Simulation summary

transition-state theory on r²SCAN+rVV10 predicts that the reaction Mo(cht)(CO)3 → Mo(cht)(CO)3* (between the inhibitors; Mo(cht)(CO)3 = tricarbonyl(cycloheptatriene)molybdenum) at a full inhibitor layer of ethanol (bound by EtOH → C2H5O* + ½ H2; 5.9 per nm²) on clean Mo(110) surface (at a gas pressure of 10 Pa, in a 1.54 nm² simulation cell) (remark: not checked against measurements; from a constrained structure, not a true saddle; the inhibitors move aside, over an unknown barrier; the top may be a constrained point on the way into the layer; with estimated vibrations) has a Arrhenius activation energy of the reaction from the adsorbed state (250 °C) of 1.49 eV, a log10 of the prefactor of the reaction from the adsorbed state in s⁻¹ (250 °C) of 10.1, a log10 of the rate constant of the reaction from the adsorbed state in s⁻¹ (250 °C) of -4.3, a log10 of the reverse rate constant in s⁻¹ (250 °C) of -25.9 and a log10 of the reaction probability per collision (250 °C) of -17.9.